In5Pt3Ca2 (space group #36)
functional: r2SCAN
cell volume per atom: 21.9 Å^3/atom

C12H11NO3S2 (space group P-1)
functional: HSE06
theoretical direct band gap: 1.82 eV
theoretical band gap with SOC: 1.78 eV